We ran PBEsol on Cu2FeI4 in I-42m and found that its density of states within about 0.4 eV of the Fermi level is 0.446 states/eV per atom and its largest spin moment on one atom is 3.180 μB.